First-principles data

NHN* → NH* + N* on Ru(0001); rev-vdW-DF2; stretched N–N distance of the dissociating bond in the transition state 1.64 Å; rigid-slab imaginary frequency at the first-order saddle point, given as a positive number 583 cm-1; q_Bader(ads) at the TS -1.05 e; zero-point vibrational energy correction to the forward reaction barrier -0.07 eV